Compound	Symmetry	System	Method	Remark	Formation enthalpy [eV]
Fe4Ge4Hf2Zr	C2/m	neutral Hf antisite on the Ge site (HfGe) (6-fold site), supercell size: 33 atoms, reference: pure elements	r2SCAN+rVV10	doubtful: it includes the strain energy of another functional's geometry	2.2
Hf2Mo3N6Ti	P1	neutral Ti antisite on the Mo site (TiMo) (site 2 of 3), supercell size: 36 atoms, reference: pure elements	DFT-r2SCAN	-	-2.2
As3RbZn4	P4/mmm	neutral interstitial F (F_i), supercell size: 32 atoms, reference: pure elements	DFT (LDA)	doubtful: it includes the strain energy of another functional's geometry	-3.0
NiRhF6	P312	neutral F vacancy, 24-atom cell, from the pure elements	DFT-HSE06	doubtful: it includes the strain energy of another functional's geometry	2.8
Ca2O7Sb2	Fd-3m	neutral vacant O site (VO) (next to 4 Ca), supercell size: 44 atoms, reference: pure elements	DFT-PBEsol	-	3.8
AgInSn	P2/m	neutral In antisite on the Sn site (InSn), supercell size: 24 atoms, reference: pure elements	optB88-vdW	doubtful: it includes the strain energy of another functional's geometry	-0.1
Ga3La2NiPt4	P-4m2	neutral vacant Ga site (VGa) (5-fold site), supercell size: 30 atoms, reference: pure elements	DFT-r2SCAN	-	2.1
Pb3SeZr5	P63/mcm	neutral vacant Se site (VSe), supercell size: 36 atoms, reference: pure elements	DFT-HSE06	doubtful: it includes the strain energy of another functional's geometry	2.2
In2La2OSc2	I4/mmm	neutral interstitial H (H_i), supercell size: 35 atoms, reference: pure elements	DFT-r2SCAN	-	-0.8
Nb5Ta6	C2/m	neutral vacant Ta site (VTa) (site 3 of 3), 33-atom host supercell, Ta-rich regime	r2SCAN+SOC	doubtful: it includes the strain energy of another functional's geometry	3.1
AgCu2AsS4	I-42m	neutral H interstitial, 40-atom cell, from the pure elements	DFT-r2SCAN	-	0.9
NbO8Ti3	Pmm2	neutral vacant Ti site (VTi) (site 2 of 3), supercell size: 24 atoms, reference: pure elements	DFT-HSE06	doubtful: it includes the strain energy of another functional's geometry	12.7